Calculated properties

Task: estimate the r²SCAN result for Hg7SeSTe5 (Cm).
Answer: mean nearest-neighbour (NN) distance of sulfur for a coordination number of 4 2.622 Å and mean nearest-neighbour (NN) distance of selenium for a coordination number of 4 2.713 Å

Task: estimate the r²SCAN result for Cd₃S₂Se (Cm, No. 8).
Answer: mean nearest-neighbour (NN) distance of sulfur for a coordination number of 4 2.557 Å

Q: What does r²SCAN give for Zn₃SeS₂ (Imm2, No. 44)?
A: The mean nearest-neighbour (NN) distance of sulfur for a coordination number of 4 is 2.340 Å.

Q: What does PBE give for HgZn₇SeS₇ (Pm, No. 6)?
A: The mean nearest-neighbour (NN) distance of sulfur for a coordination number of 4 is 2.398 Å and the mean nearest-neighbour (NN) distance of selenium for a coordination number of 4 is 2.463 Å.

Q: What does PBEsol give for MgCd₂ZnTeS₃ (P1, No. 1)?
A: The mean nearest-neighbour (NN) distance of sulfur for a coordination number of 4 is 2.474 Å.

Q: What does PBEsol give for Na4CrSO8 (Amm2)?
A: The mean nearest-neighbour (NN) distance of sulfur for a coordination number of 4 is 1.490 Å.

Task: estimate the PBE result for Hg₄Cd₄Se₄TeS₃ (Imm2, No. 44).
Answer: mean nearest-neighbour (NN) distance of sulfur for a coordination number of 4 2.618 Å

Q: What does r²SCAN give for MgCd2TeS2 (Cc)?
A: The mean nearest-neighbour (NN) distance of sulfur for a coordination number of 4 is 2.531 Å and the mean nearest-neighbour (NN) distance of tellurium for a coordination number of 4 is 2.797 Å.

Task: estimate the PBE result for Cd2Zn6SeS5Te2 (Cmm2).
Answer: mean nearest-neighbour (NN) distance of sulfur for a coordination number of 4 2.453 Å

Task: estimate the LDA result for Cd₂Al₄Se₅S₃ (Cm, No. 8).
Answer: mean nearest-neighbour (NN) distance of sulfur for a coordination number of 4 2.450 Å and mean nearest-neighbour (NN) distance of selenium for a coordination number of 4 2.539 Å

Task: estimate the PBE result for Hf₄Te₃SO₂₀ (Pm, No. 6).
Answer: mean nearest-neighbour (NN) distance of sulfur for a coordination number of 4 1.486 Å and mean nearest-neighbour (NN) distance of tellurium for a coordination number of 4 1.828 Å

Q: What does PBE give for Mg3Hg3Se5S (Cm)?
A: The mean nearest-neighbour (NN) distance of sulfur for a coordination number of 4 is 2.569 Å and the mean nearest-neighbour (NN) distance of selenium for a coordination number of 4 is 2.648 Å.

Q: What does PBEsol give for Be₂Zn₄TeS₂Se₃ (Cm, No. 8)?
A: The mean nearest-neighbour (NN) distance of sulfur for a coordination number of 4 is 2.256 Å and the mean nearest-neighbour (NN) distance of tellurium for a coordination number of 4 is 2.507 Å.

Q: What does r²SCAN give for HfZrN2S (Cm)?
A: The mean nearest-neighbour (NN) distance of sulfur for a coordination number of 4 is 2.669 Å.

Task: estimate the PBEsol result for monoclinic CsHSO₄.
Answer: mean nearest-neighbour (NN) distance of sulfur for a coordination number of 4 1.495 Å

Task: estimate the PBE result for Mg₃Cd₃Se₄S₂ (Cm, No. 8).
Answer: mean nearest-neighbour (NN) distance of sulfur for a coordination number of 4 2.524 Å and mean nearest-neighbour (NN) distance of selenium for a coordination number of 4 2.639 Å